Within r2SCAN+rVV10, WMo₂S₄ (space group C2/m) is found to have a magnetization M of 0.0 Bohr magnetons per atom. AuSnF₈ (space group C2/m) was studied in DFT (PBE), where its magnetization M equals 0.0 Bohr magnetons per atom.